DFT results

Q: What does ωB97M-V//ωB97X-D3(BJ) give for Ir(Me-amd)(CO)2 + SiH4 → IrH(Me-amd)(SiH3)(CO)2 (oxidative addition, gas phase) (Me-amd: N,N'-dimethylacetamidinate) (remark: this method missed its lab check on transition metals' reaction enthalpies)?
A: The reaction Gibbs free energy (T = 100 °C, p = 1 bar) is -7.8 kJ mol⁻¹, the reaction Gibbs free energy (T = 200 °C, p = 1 bar) is 6.7 kJ mol⁻¹, the reaction Gibbs free energy (T = 300 °C, p = 1 bar) is 21.0 kJ mol⁻¹ and the reaction Gibbs free energy (T = 400 °C, p = 1 bar) is 35.1 kJ mol⁻¹.